Calculated properties

r²SCAN+rVV10 predicts that a 5-atom Mg cluster on Mo(110) (lowest heaped or upright form) has a smallest Mg-Mg separation within the cluster of 2.95 Å, a d_min(Mo_surf) of 2.71 Å, a cluster charge by Bader (QTAIM) partitioning of 3.86 e, a net spin magnetisation of the cluster by Hirshfeld partitioning of 0.0 μ_B and an adhesion energy from a single-point free-cluster reference at the supported geometry (positive if bound) of 8.90 eV.
r²SCAN+rVV10 gives Al(111)-supported Mg6 cluster (energetically preferred flat adsorption geometry) a smallest Mg-Mg separation within the cluster of 3.04 Å, a d_min(Al_surf) of 2.79 Å, a net spin magnetisation of the cluster by Hirshfeld partitioning of 0.0 μ_B and an adhesion energy from a single-point free-cluster reference at the supported geometry (positive if bound) of 7.49 eV.